Calculated properties

compound  symmetry  functional  formation energy from the elements [eV/atom]
Ba2BiCmO6  P2_1/c  r²SCAN  -2.6
Ba5OSe4  I4  r2SCAN+rVV10  -2.4